Simulation summary

1. Zn4Cu3Mn (P4/mmm): TPSS theoretical band gap 0.00 eV
2. CdKRbO2 (I4mm), (001) in-plane biaxial strain of +1.5%: PBEsol+D3(BJ) directionally averaged hole effective mass (harmonic mean) 1.838 mₑ, strain energy E_s 1.456 meV per atom, mean in-plane normal stress in the tension-positive convention 0.708 GPa
3. Cr4Mo2NbZrC4 (I4mm), pressurized to 5 GPa: r²SCAN+SOC volume per atom 11.3 Å³ per atom
4. GaPt6Pd2 (Imm2): HSE06 hybrid DFT volume per atom 14.9 Å³ per atom
5. Sn2Zn3Se2Te3 (C2/m): PET-OMAD-S (machine-learned potential) volume per atom 24.0 Å³ per atom
6. NiCuRb2Cl6 (P-3m1): DFT (PBEsol) (remark: doubtful) volume per atom 23.5 Å³ per atom
7. Ni3CoMgO8 (R-3m): r2SCAN meta-GGA volume per atom 10.0 Å³ per atom
8. ordered In0.5Al0.5P0.25Sb0.75 (P-4m2): HSE06 hybrid DFT theoretical band gap 1.07 eV
9. Cd3Zn2Te5 (I-4m2): DFT-LDA bulk modulus B 54 GPa
10. B4PAsSb2 (Pmm2): r2SCAN meta-GGA formation energy from the elements 0.12 eV/atom
11. MoTl4S4 (P-43m): r2SCAN meta-GGA density of electronic states g(E) within roughly 0.2 eV on either side of the Fermi level 0.100 states/eV per atom, spin polarization near E_F 52.31 %
12. GaNb3C2 (P63/mmc): r2SCAN meta-GGA calculated density 7.724 g/cm3, mean nearest-neighbor separation 2.299 Å, unit cell dimension a 3.126 Å, cell length c 18.92 Å, d_avg (Nb site to first-shell neighbours) 2.209 Å
13. In3CuAu3Pd2 (P-62m), pressurized to 5 GPa: DFT-LDA density of electronic states g(E) within roughly 0.2 eV on either side of the Fermi level 0.320 states/eV per atom
14. Ni6PdPt2Fe3 (Pmm2): WC net magnetic moment μ 1.17 Bohr magnetons per atom
15. Zn3NiMn2 (P4/mmm): BLYP net magnetic moment μ 0.94 Bohr magnetons per atom
16. AlInS3 (Pm-3m): SevenNet-0 (machine-learned potential) lowest ω_opt(Γ) (< 0 if imaginary) -132.9 cm^-1